GaB₃N₄ (#215) was studied in PET-OMAD-S (machine-learned potential), where its bulk modulus B equals 307 GPa.

K2MgGeSe3S (Cm) was studied in DFT-PBEsol, where its bulk modulus B equals 25 GPa.

Within DFT-PBEsol, BaSrIn2N2 (Imma) is found to have a bulk modulus B of 58 GPa.

Rb5AuO2Te (P4/mmm) was studied in DFT-PBEsol, where its bulk modulus B equals 22 GPa.

YZn₃Ru₂ (#65) was studied in DFT-PBEsol, where its bulk modulus B equals 140 GPa.

Ga₅P₂As₂Sb (#44) was studied in DFT-r2SCAN, where its bulk modulus B equals 74 GPa.

MgSnTe2 (R-3m) was studied in MACE-MPA-0 (machine-learned potential), where its bulk modulus B equals 41 GPa.

Within PET-OMat-S (machine-learned potential), Nb₆MoZn (#139) is found to have a bulk modulus B of 165 GPa.

Within PET-MAD-S 1.6 (machine-learned potential), Mg₂GeSiAs₄ (#121) is found to have a bulk modulus B of 57 GPa.

FeIr₄ (#166) was studied in DFT-PBEsol, where its bulk modulus B equals 333 GPa.

TaTi₄Al₅ (#123) was studied in DFT-PBEsol, where its bulk modulus B equals 129 GPa.

Ca₁₀CuAg (#139) was studied in PET-OMAD-S (machine-learned potential), where its bulk modulus B equals 22 GPa.

Within PET-OMAD-S (machine-learned potential), YLuB₂ (#2) is found to have a bulk modulus B of 82 GPa.

Within PET-OMat-S (machine-learned potential), In₂S₂Te (#71) is found to have a bulk modulus B of 36 GPa.

LaZnAs (#156) was studied in DFT-PBEsol, where its bulk modulus B equals 68 GPa.

Within DFT-PBEsol, LiHfIrGe (#216) is found to have a bulk modulus B of 168 GPa.

Rb₄ZnSb₂ (#166) was studied in PET-OMAD-S (machine-learned potential), where its bulk modulus B equals 12 GPa.

ScPt₂Ag (#139) was studied in PET-MAD-S 1.6 (machine-learned potential), where its bulk modulus B equals 154 GPa.

Within PBEsol+D3(BJ), NaBC (#187) is found to have a bulk modulus B of 147 GPa.

AlNi₄Sb (#216) was studied in DFT-PBEsol, where its bulk modulus B equals 168 GPa.

Within DFT-PBEsol, SnGe₃S₈ (#1) is found to have a bulk modulus B of 17 GPa.

Ca₂SnSb₂ (#71) was studied in MACE-MPA-0 (machine-learned potential), where its bulk modulus B equals 40 GPa.

Ga₂Al₄AsSb₅ (#156) was studied in PET-OMat-S (machine-learned potential), where its bulk modulus B equals 50 GPa.

YScAs₂ (#166) was studied in DFT-PBEsol, where its bulk modulus B equals 88 GPa.

PtZnAu₂ (#139) was studied in DFT-PBEsol, where its bulk modulus B equals 173 GPa.

Within DFT-PBEsol, FrGaO₂ (#122) is found to have a bulk modulus B of 74 GPa.

Within MACE-MPA-0 (machine-learned potential), Cs4Ag2CuAuTe4 (Imm2) is found to have a bulk modulus B of 24 GPa.

Within DFT-PBEsol, K2Sr2AsP (P-4m2) is found to have a bulk modulus B of 28 GPa.

BaAgSn₃ (#107) was studied in AM05, where its bulk modulus B equals 49 GPa.

CdBe2Zn2Se5 (R3m) was studied in SevenNet-l3i5 (machine-learned potential), where its bulk modulus B equals 57 GPa.

Ti₆RuAlC₄ (#187) was studied in PET-MAD-S 1.6 (machine-learned potential), where its bulk modulus B equals 183 GPa.

Within SevenNet-l3i5 (machine-learned potential), HfTiNbZn (P4mm) is found to have a bulk modulus B of 118 GPa.